First-principles data

We ran r2SCAN on V₅Al₂C₃ [R-3m] and found that its interband ε2 (3 eV) is 18 and its interband ε2 (5 eV) is 14. When Mg₂Ag₃Zn [Cmmm] is calculated with r2SCAN, the interband ε2 (0.5 eV) is 85, the interband ε2 (0.75 eV) is 32, the interband ε2 (1 eV) is 12, the interband ε2 (1.25 eV) is 5.6, the interband ε2 (1.5 eV) is 4.2 and the interband ε2 (2 eV) is 8.7. When In₄PbBi₃ [I4/mcm] is calculated with r²SCAN+rVV10, the interband ε2 (3 eV) is 9.7 and the interband ε2 (5 eV) is 2.6. When La3SbSe2 [P-3m1] is calculated with r²SCAN+rVV10, the interband ε2 (0.5 eV) is 33, the interband ε2 (0.75 eV) is 8.5, the interband ε2 (1 eV) is 3.6, the interband ε2 (1.25 eV) is 2.1, the interband ε2 (1.5 eV) is 2.3 and the interband ε2 (2 eV) is 5.1. We ran r2SCAN on Sc₈P₃Te₄Se [R-3m] and found that its interband ε2 (0.5 eV) is 21, its interband ε2 (0.75 eV) is 8.9, its interband ε2 (1 eV) is 5.1, its interband ε2 (1.25 eV) is 5.4, its interband ε2 (1.5 eV) is 9.2 and its interband ε2 (2 eV) is 8.8. When Ba₈PdPt₃ [R-3m] is calculated with r²SCAN+rVV10, the interband ε2 (3 eV) is 3.6 and the interband ε2 (5 eV) is 3.9. When Pd12Bi3Te [P4/mmm] is calculated with r2SCAN, the interband ε2 (0.5 eV) is 73, the interband ε2 (0.75 eV) is 32, the interband ε2 (1 eV) is 26, the interband ε2 (1.25 eV) is 21, the interband ε2 (1.5 eV) is 28 and the interband ε2 (2 eV) is 34. When Ba2ScMg3Sn4 [P-4m2] is calculated with r2SCAN, the interband ε2 (0.5 eV) is 16, the interband ε2 (0.75 eV) is 7.6, the interband ε2 (1 eV) is 6.2, the interband ε2 (1.25 eV) is 8.6, the interband ε2 (1.5 eV) is 14 and the interband ε2 (2 eV) is 18. We ran r2SCAN on BaAg₂Sn₂ [C2/m] and found that its interband ε2 (0.5 eV) is 17, its interband ε2 (0.75 eV) is 10, its interband ε2 (1 eV) is 10, its interband ε2 (1.25 eV) is 8.1, its interband ε2 (1.5 eV) is 7.9 and its interband ε2 (2 eV) is 13. We ran r2SCAN on LaAg3Zn2 [Cmcm] and found that its interband ε2 (3 eV) is 7.8 and its interband ε2 (5 eV) is 6.2. We ran r2SCAN on Ta₆CrRu [I4/mmm] and found that its interband ε2 (0.5 eV) is 63, its interband ε2 (0.75 eV) is 36, its interband ε2 (1 eV) is 35, its interband ε2 (1.25 eV) is 35, its interband ε2 (1.5 eV) is 31 and its interband ε2 (2 eV) is 23. We ran r2SCAN on Pd₂Au₃In₂ [C2/m] and found that its interband ε2 (0.5 eV) is 45, its interband ε2 (0.75 eV) is 30, its interband ε2 (1 eV) is 24, its interband ε2 (1.25 eV) is 17, its interband ε2 (1.5 eV) is 14 and its interband ε2 (2 eV) is 10. When Y₂PdPt₃Ge₄ [P-4m2] is calculated with r2SCAN, the interband ε2 (3 eV) is 9.7 and the interband ε2 (5 eV) is 7.6. We ran r2SCAN on VNiZn [I4mm] and found that its interband ε2 (0.5 eV) is 69, its interband ε2 (0.75 eV) is 45, its interband ε2 (1 eV) is 32, its interband ε2 (1.25 eV) is 29, its interband ε2 (1.5 eV) is 24 and its interband ε2 (2 eV) is 22. When Ti₃RhAl₂N [Fd-3m] is calculated with r2SCAN, the interband ε2 (0.5 eV) is 98, the interband ε2 (0.75 eV) is 56, the interband ε2 (1 eV) is 37, the interband ε2 (1.25 eV) is 27, the interband ε2 (1.5 eV) is 27 and the interband ε2 (2 eV) is 16. When Ti₆RuTe₂ [P-62m] is calculated with r2SCAN, the interband ε2 (0.5 eV) is 51, the interband ε2 (0.75 eV) is 46, the interband ε2 (1 eV) is 46, the interband ε2 (1.25 eV) is 34, the interband ε2 (1.5 eV) is 28 and the interband ε2 (2 eV) is 22. We ran r2SCAN on V6Mo5As [Immm] and found that its interband ε2 (3 eV) is 28 and its interband ε2 (5 eV) is 15. We ran r2SCAN on ZrIrPdZn [I-4m2] and found that its interband ε2 (0.5 eV) is 26, its interband ε2 (0.75 eV) is 20, its interband ε2 (1 eV) is 35, its interband ε2 (1.25 eV) is 27, its interband ε2 (1.5 eV) is 23 and its interband ε2 (2 eV) is 22. We ran r2SCAN on WMoMn₄ [F-43m] and found that its interband ε2 (3 eV) is 24 and its interband ε2 (5 eV) is 13. When LaYIn₆ [P4/mmm] is calculated with r2SCAN, the interband ε2 (0.5 eV) is 51, the interband ε2 (0.75 eV) is 27, the interband ε2 (1 eV) is 37, the interband ε2 (1.25 eV) is 41, the interband ε2 (1.5 eV) is 39 and the interband ε2 (2 eV) is 24. We ran r2SCAN on Zr₂PdZn₁₆ [R3m] and found that its interband ε2 (3 eV) is 24 and its interband ε2 (5 eV) is 7.9. When AcPdSi₃ [I4mm] is calculated with r2SCAN, the interband ε2 (3 eV) is 22 and the interband ε2 (5 eV) is 7.8. When Mg₈Pt₂Ag [Imm2] is calculated with r2SCAN, the interband ε2 (3 eV) is 5.5 and the interband ε2 (5 eV) is 2.4. We ran r2SCAN on Ca₃ZrNb₂N₆ [C2/m] and found that its interband ε2 (0.5 eV) is 6.2, its interband ε2 (0.75 eV) is 2.3, its interband ε2 (1 eV) is 1.4, its interband ε2 (1.25 eV) is 1.3, its interband ε2 (1.5 eV) is 1.3 and its interband ε2 (2 eV) is 0.77. We ran r2SCAN on Sr6Rh2Pt [P-31m] and found that its interband ε2 (3 eV) is 6.5 and its interband ε2 (5 eV) is 2.5. We ran r2SCAN on YRhZn [Pnma] and found that its interband ε2 (0.5 eV) is 63, its interband ε2 (0.75 eV) is 39, its interband ε2 (1 eV) is 38, its interband ε2 (1.25 eV) is 29, its interband ε2 (1.5 eV) is 25 and its interband ε2 (2 eV) is 23. We ran r2SCAN on LaYMg₂ [P4/mmm] and found that its interband ε2 (0.5 eV) is 46, its interband ε2 (0.75 eV) is 31, its interband ε2 (1 eV) is 34, its interband ε2 (1.25 eV) is 30, its interband ε2 (1.5 eV) is 24 and its interband ε2 (2 eV) is 18. When Pd₆InTe₂ [P-62m] is calculated with r2SCAN, the interband ε2 (0.5 eV) is 56, the interband ε2 (0.75 eV) is 40, the interband ε2 (1 eV) is 24, the interband ε2 (1.25 eV) is 20, the interband ε2 (1.5 eV) is 28 and the interband ε2 (2 eV) is 21. When Mg₂AuGa₃ [Pmm2] is calculated with r2SCAN, the interband ε2 (0.5 eV) is 44, the interband ε2 (0.75 eV) is 25, the interband ε2 (1 eV) is 29, the interband ε2 (1.25 eV) is 26, the interband ε2 (1.5 eV) is 17 and the interband ε2 (2 eV) is 29. When Cu₂AuIn [Pmmn] is calculated with r2SCAN, the interband ε2 (0.5 eV) is 32, the interband ε2 (0.75 eV) is 23, the interband ε2 (1 eV) is 12, the interband ε2 (1.25 eV) is 9.0, the interband ε2 (1.5 eV) is 7.3 and the interband ε2 (2 eV) is 5.7. When Y₂Zn₂Al₃ [Cmcm] is calculated with r2SCAN, the interband ε2 (3 eV) is 15 and the interband ε2 (5 eV) is 7.4. We ran r2SCAN on BaPd₂InAl [P4/nmm] and found that its interband ε2 (0.5 eV) is 74, its interband ε2 (0.75 eV) is 43, its interband ε2 (1 eV) is 34, its interband ε2 (1.25 eV) is 27, its interband ε2 (1.5 eV) is 24 and its interband ε2 (2 eV) is 11.